* bilayer of a-Al2O3 on top of a-InGa3Zn2O8, Al atom (bonded to 4 O at 1.74 to 1.78 Å; 2.2 Å from the defect's centre; 0.1 Å into the amorphous InGa3Zn2O8 from the interface) at an O vacancy (charge 0; 0.2 Å into the amorphous InGa3Zn2O8 from the interface) in a stack: r2SCAN ΔSCF on HSE06 geometries (remark: atoms' shifts narrowly missed their lab check; one small model of the interface; the frozen core made Al's shifts 12% off in test molecules; includes this model's interface dipole) core-level Al 2p binding-energy shift (relative to the mean line inside the amorphous Al2O3 without the defect) -0.09 eV
* hafnon (HfSiO4), hydrogen in an interstitial position adjacent to a lanthanum-for-hafnium substitution (H(i)–La(Hf)), charge +2, spin 1, about C1 symmetry, nucleus: O with 1 Si at 1.64 Å and 1 Hf at 2.07 Å, 6.67 Å from the atom with the most spin: DD-PBE0 on HSE06 geometries (remark: the defect's images may have set the spin's place) isotropic ¹⁷O hyperfine coupling a -33.1 MHz, axial ¹⁷O hyperfine coupling b (A∥ = a + 2b) -43.9 MHz, quadrupole coupling eQVzz/h of ¹⁷O -8.70 MHz, net spin on the atom (in its Voronoi cell) 0.534 electrons
* a-Al-Sn-Zn-O (Al:Sn:Zn = 1:2:4) containing an H_i defect, Fermi level at the conduction band minimum, against ½H2: HISS (remark: a learned potential made the glass; not checked against measurements; some of its traps are shallow in r2SCAN, and may ionise in a larger cell) standard deviation over sites of the formation energy (charge -1) 0.51 eV
* monoclinic ZrO2, zirconium vacancy adjacent to a niobium-for-zirconium substitution (VZr–NbZr), charge -3, atom: O with 1 Nb at 1.86 Å and 1 Zr at 2.03 Å, 1.9 Å from the defect: r²SCAN Bader charge of O (ground state) -1.10 e, change in the Bader charge of O (from the perfect crystal) 0.20 e
* zinc-blende InP (space group F-43m), O on P's site next to O on P's site, charge 0, C2v symmetry, local vibrational mode: the highest of 5, shared by the defect's O and O: r²SCAN harmonic wavenumber 400 cm-1, harmonic wavenumber (64-site cell, one k-point) 403 cm-1, harmonic wavenumber (¹⁸O in place of ¹⁶O at both of the defect's O) 379 cm-1
* gallium zinc oxide (amorphous, 1 Ga per 1 Zn), O atom (bonded to 3 Ga; 3.16 Å from the defect) at an O vacancy (charge 0; the missing O was bonded to 2 Ga and 1 Zn; nearest metals Ga at 1.2 Å, Ga at 1.6 Å, Zn at 2.1 Å, Zn at 2.8 Å and Ga at 3.2 Å): r²SCAN (remark: such values missed their lab check; a learned potential made the glass) quadrupole coupling C_Q of ¹⁷O 5.61 MHz, field-gradient asymmetry η 0.42
* CH3N(CH3)CHCH2 adsorbate on NiAl(100), Al-terminated: detailed balance with unit sticking on rev-vdW-DF2 (remark: this method missed its lab check on binding energies) log10 of the desorption rate constant in s⁻¹ (200 °C) -6.0, log10 of the desorption rate constant in s⁻¹ (300 °C) -1.6, log10 of the desorption rate constant in s⁻¹ (400 °C) 1.4
* H3PO4-mediated Si–N bond breaking with H3O⁺ participation in the Si(NHSiH3)2(OH)-NHSiH3 cluster model of SiN_x in aqueous media, 3 further explicit waters, etchant at 1 mol/L, its parts already together, associative path: ωB97M-V/C-PCM//B3LYP-D4 (remark: this method missed its lab check; the change with temperature is unreliable; ωB97M-V's Si-N barriers are far below those from measured etch rates) log10 of the Eyring rate per bond in s⁻¹ (80 °C, 1 mol/L of preassociated etchant) 2.3, log10 of the Eyring rate per bond in s⁻¹ (160 °C, 1 mol/L of preassociated etchant) 2.3
* protonolysis channel of the gas-phase ScBr3 + CH3C(O)OH reaction leading to Sc(CH3C(O)O)Br2 + HBr: ωB97X-D3(BJ) activation entropy at 298 K and 1 bar (from separated reactants, singlet path) -167.5 J/(mol K), zero-point contribution to the activation enthalpy (from separated reactants, singlet path) -12.8 kJ/mol
* the reaction Ir(cyclo[CCH2CH2CHCHCH2CH2CH])(EtCp)* → Ir(EtCp)* + cyclo[CCH2CH2CHCHCH2CH2CH]* on Ir(100): harmonic transition-state theory on optB88-vdW//rev-vdW-DF2 (remark: the same calculation in rev-vdW-DF2 missed its lab check on barriers; an adsorbate's ring lies on the surface, and has nearly left its metal; the saddle has no imaginary mode on a rigid slab; the barrier may be too low, as DFT didn't follow the whole path) log10 of the forward rate constant in s⁻¹ (200 °C) 2.3, log10 of the forward rate constant in s⁻¹ (300 °C) 4.2, log10 of the forward rate constant in s⁻¹ (400 °C) 5.4
* hydrolytic cleavage of the germanium–selenium bond of the GeSe model compound GeH2(OH)-SeGeH3 by H3O⁺ in aqueous acid, 3 further explicit waters, etchant at 1 mol/L, an alternative to the lowest path found, associative path: r2SCAN-D4/SMD//B3LYP-D4 (remark: this method missed its lab check; a structure keeps a stray imaginary mode; probably too high, as the hydronium must stay beside the bond) Gibbs energy barrier at 25 °C (largest rise from the reactants or any minimum reached first) 93.4 kJ/mol
* Hf(MeCp)2(NH2) adsorbed on Hf/N-terminated HfN(100): rev-vdW-DF2 net Bader charge on the adsorbate -0.35 e, work function change on adsorption (one adsorbate per 1.54 nm²) -0.45 eV, highest harmonic wavenumber of the adsorbate 3470 cm-1
* interstitial H near the SiO2/GaN(1-100) interface, 3.3 Å into the amorphous SiO2 from interface 1, bonded to 1 O at charge +1, bonded to 1 Si at charge -1: HSE06 (remark: one site in one model; one charge is only metastable; its depth differs with its charge; this method missed its lab check) transition level above valence band of amorphous SiO2 (+1/-1) 4.24 eV, transition level below conduction band of amorphous SiO2 (+1/-1) 3.24 eV
* reaction MoH2(NH3)Cp2* → MoH2Cp2* + NH3* on Mo/N-terminated β-Mo2N(001): rev-vdW-DF2 (remark: this method missed its lab check; an adsorbate's ring lies on the surface, and has nearly left its metal; the barrier may be far too high, as the path may not begin at the reactant's lowest pose) activation barrier from the adsorbed reactant 1.20 eV
* aqueous reaction between the OH⁻ anion and Si(SiH3)3-H (a cluster analogue of silicon) that breaks the Si–H bond, 1 further explicit water, etchant at 1 mol/L, an alternative to the lowest path found, associative path: LC-ωPBE-D3(BJ)/SMD//B3LYP-D4 (remark: this method missed its lab check; with so few waters the barrier may be far off) Gibbs energy barrier at 25 °C (largest rise from the reactants or any minimum reached first) 62.7 kJ/mol
* amorphous mixed oxide of indium, gallium and zinc in the atomic proportions 1:1:2, O atom (bonded to 1 Ga and 2 Zn; 3.30 Å from the defect) at an O vacancy with one H 3.4 Å away (charge -1; as H on metal; the missing O was bonded to 1 Ga and 3 Zn; the metals nearest to the vacant site are Zn at 1.5 Å, Ga at 1.6 Å, Zn at 2.8 Å, Zn at 3.3 Å and Zn at 3.4 Å): r²SCAN (remark: such values missed their lab check; a learned potential made the glass; metals trap two of the electrons, and in HSE06 such forms are almost never as stable as charge +1) quadrupole coupling C_Q of ¹⁷O 5.14 MHz, field-gradient asymmetry η 0.37
* cubic SrTiO3 (space group Pm-3m), interstitial Ag: DD-RSH-CAM (remark: a lower state may be missing; less sure for a partly filled d or f shell; this method missed its lab check) transition level above valence band (+3/+2) 1.46 eV, transition level below conduction band (+3/+2) 2.81 eV, transition level above valence band (+2/+1) 2.11 eV, transition level below conduction band (+2/+1) 2.16 eV
* otherwise bare InN(11-20), reaction H2(g) + C2H5* → H* + C2H6(g) (exchange with a surface group; the molecule's H atom bonds to the surface group's C atom, and the rest of the molecule stays on the surface) at a surface In atom, a neighbouring N bears H, 1.40 nm² cell: transition-state theory on rev-vdW-DF2//r2SCAN+rVV10 (remark: not checked against measurements) log10 of the rate of crossing the barrier in s⁻¹ (from the gas at 1 Torr, per free site, 400 °C) -6.9, log10 of the rate of crossing the barrier in s⁻¹ (from the gas at 1 Torr, per free site, 550 °C) -5.0, log10 of the rate of crossing the barrier in s⁻¹ (from the gas at 1 Torr, per free site, 700 °C) -3.7
* one Cl atom on free-standing graphene with a V2 defect, at the transition state for passing through: RPBE-D3(0) on r2SCAN+rVV10 geometries (remark: bonds of the sheet break open) net spin moment 1 μB
* the reaction Si2H6* → SiH3SiH2* + H* on Ni/Si-terminated NiSi(111) precovered with 1.3 iPr-amd per nm², 1.54 nm² cell, iPr-amd: N,N'-diisopropylacetamidinate: optB88-vdW//rev-vdW-DF2 (remark: the same calculation in rev-vdW-DF2 missed its lab check on clean surfaces' barriers; the layer rearranges into a higher form than its reference, and a lower one may exist; the barrier may be far too high, as the top wasn't joined to the reactant; no saddle, as the path falls straight to the products) energy of the proposed path's top above the separately adsorbed products 1.74 eV
* the reaction Al(N(CH3)2)(Cp)* → Al(N(CH3)2)* + (Cp)* on Al/Cu-terminated η2-CuAl(001) (axes b < c < a): harmonic transition-state theory on optB88-vdW//rev-vdW-DF2 (remark: the same calculation in rev-vdW-DF2 missed its lab check on barriers) log10 of the forward rate constant in s⁻¹ (200 °C) 6.7, log10 of the forward rate constant in s⁻¹ (300 °C) 7.7, log10 of the forward rate constant in s⁻¹ (400 °C) 8.4, log10 of the backward rate constant in s⁻¹ (300 °C, per site at unit coverages) 6.5
* cubic BN, nickel-for-boron substitution (NiB), charge +1, spin 1, about Cs symmetry, nucleus: Ni with 4 N at 1.77 Å, part of the defect and with the most spin: r2SCAN on HSE06 geometries (remark: transition-metal guests' couplings missed their lab check; the orbital term is left out, and may be large) axial ⁶¹Ni hyperfine coupling b (A∥ = a + 2b) 26.7 MHz
* the aqueous cleavage of the W-O bond of WO2(OH)-OWO2OH (a cluster model of WO3) by acetic acid, 3 further explicit waters, etchant at 1 mol/L, a path on which the metal first binds the new group: ωB97M-V/C-PCM//B3LYP-D4 (remark: this method missed its lab check; includes the metal's uptake of water; the metal may hold too few waters; forms with a further bridge, which can be much lower, were left out) Gibbs energy of the product complex relative to the separated reactants (25 °C) -59.5 kJ/mol
* nitrogen on the oxygen site with added hydrogen near the interface of a-HfO2 on a-InGa3Zn2O8, 0.6 Å into the amorphous InGa3Zn2O8 from interface 1: HSE06 (remark: one site in one model; the passivant doesn't stay bonded at the defect) net spin moment (charge state +1) 1 μB, largest Hirshfeld spin of one atom, on N (charge state +1) 0.80 μB
* zinc-blende GaP (space group F-43m), P on Ga's site, charge 0, C3v symmetry, local vibrational mode: the 2nd highest of 3, mostly of atoms other than the defect's P, 2-fold degenerate, in a phonon gap: r²SCAN share of the mode's kinetic energy (on a P 2.23 Å from the defect's P, the highest in share of 3 such) 0.19, share of the mode's kinetic energy (on a P 2.23 Å from the defect's P, the 2nd highest in share of 3 such) 0.16, share of the mode's kinetic energy (on a P 2.23 Å from the defect's P, the 3rd highest in share of 3 such) 0.16, share of the mode's kinetic energy (on the defect's P) 0.04
* isolated Fe adatom on Ru(10-10): transition-state theory on RPBE with PBEsol's prefactor (remark: the same calculation in r2SCAN+rVV10 missed its lab check on barriers; the slab's magnetism may be an artefact) rate per path of hopping in the easiest direction (25 °C) 3.8e+08 s⁻¹, rate per path of hopping in the easiest direction (100 °C) 2.9e+09 s⁻¹, rate per path of hopping in the easiest direction (250 °C) 2.9e+10 s⁻¹, rate per path of hopping in the easiest direction (400 °C) 1e+11 s⁻¹
* indium gallium oxide (amorphous, 3 In per 1 Ga), O atom (neighbours Ga at 1.93 Å (which has 4 O), In at 2.11 Å (5 O), In at 2.21 Å (6 O), In at 2.24 Å (6 O)), defect-free, quenched sample 5, 1 eV broadening, energy scale calibrated to ZnO's measured peak: r2SCAN with half a core hole (remark: such values missed their lab check; a learned potential made the glass) onset of the O K-edge absorption (where the cross-section reaches 0.25 Mb) 532.24 eV, centroid of the O K-edge absorption (over 528 to 548 eV) 538.55 eV, peak energy of the O K-edge absorption (1st of 2 peaks) 534.3 eV, peak energy of the O K-edge absorption (2nd of 2 peaks) 538.9 eV
* Si0.5Ge0.5(100)-(2×1), with one Cl on each dimer atom, etch step Cl2(g) → Cl (held as an anion, near the surface but with no covalent bond to it) + Cl (on a further Ge and a further Si), with the surface's Ge-Si parted (the first reaction of Cl2 near the Si-Ge back bond of (*Ge)2(*GeCl)SiCl), near the site: one Ge that starts bonded to Si at 2.38, Ge at 2.44, Ge at 2.44 and Ge at 2.45 Å, 1.22 nm² cell: r2SCAN+rVV10 (remark: this method missed its lab check on barriers; another bond may react more easily; one random arrangement of the alloy) activation barrier (from the adsorbed state) 0.54 eV, transition-state energy (relative to the separated reactants) 0.33 eV, reverse barrier 0.66 eV, overall barrier (largest rise from any state to a later one) 0.54 eV
* on W(110), the step W(cyclo-CCHCHCHCH)(a) → W(a) + cyclo-CCHCHCHCH(a): harmonic transition-state theory on RPBE//rev-vdW-DF2 (remark: an adsorbate's ring lies on the surface, and has nearly left its metal; no saddle, and the path may rise further) log10 of the forward rate constant in s⁻¹ (200 °C) 7.5, log10 of the forward rate constant in s⁻¹ (300 °C) 8.3, log10 of the forward rate constant in s⁻¹ (400 °C) 8.9
* C (space group Fd-3m, cubic), substitutional tin adjacent to substitutional beryllium (SnC–BeC), in its lowest form at each charge: HSE06 relaxation volume (charge 0) 15.7 Å³, slope of the formation energy with tensile biaxial strain in the (001) plane (charge 0) -810 meV/%, slope of the formation energy with tensile strain under uniaxial stress along [110] (charge 0, minimum over orientations) -516 meV/%, slope of the formation energy with tensile strain under uniaxial stress along [110] (charge 0, maximum over orientations) -286 meV/%
* hydroxylated wurtzite ZnO(0001) with a bridging OH density of 5.6 × 10¹⁴ cm⁻², N atom (in C4H12InN2; bonded to 2 C and In, and to Zn of the surface) of the adsorbed product of the step O-H* + In(NMe2)3 → O-In(NMe2)2* + HNMe2, coverage 0.92 per nm²: PBEsol ΔSCF on r2SCAN+rVV10 geometries (remark: its lab check passed, but had no case like this; the slab has an unscreened polarization field; the slab's own field lowers the top's lines by roughly 0.2 eV against the substrate's; the product may have lower forms) core-level N 1s binding energy (from the vacuum level of the adsorbate-free surface, calibrated to one measured line) 401.56 eV
* β-phase ZrF4(100), reaction Zr(OH)* + 3 F* → Zr vacancy + ZrF3(OH)(g) at a top Zr atom (originally bonded to 6 F), 1.54 nm² cell: ωB97M-V//r2SCAN+rVV10 (remark: not checked against measurements) desorption energy of the etch product 3.71 eV